First-principles data

1. bare W(110), reaction AlMe2(OiPr) → AlC4H10O* + CH3* (AlMe2(OiPr) = isopropoxodimethylaluminium) at a full inhibitor layer of butanethiol (bound by BuSH → C4H9S* + ½ H2; 6.1 per nm²), less one molecule per cell,, 1.48 nm² cell: r2SCAN+rVV10 (remark: the inhibitors move aside, over an unknown barrier; the reference layer relaxed to a lower form) transition-state Bader charge of the reacting W atom 0.07 e, transition-state Bader charge of the reacting Al atom 2.01 e, transition-state Bader charge of the reacting C atom -0.52 e
2. a-WO3 surface (4.1 OH nm⁻²) representing the native oxide of tungsten, reaction MoCl5 → MoCl4* + Cl* at a full inhibitor layer of acetic acid (bound by AcOH + OH* → C2H3O2* + H2O; 3.4 per nm²), less one molecule per cell,, in-plane cell area 1.46 nm²: r2SCAN+rVV10 (remark: an unconfirmed saddle; one patch of a glass that a learned potential made) transition-state Bader charge of the reacting W atom 3.02 e, transition-state Bader charge of the reacting O atom -1.02 e, transition-state Bader charge of the reacting Mo atom 2.20 e, transition-state Bader charge of the reacting Cl atom -0.54 e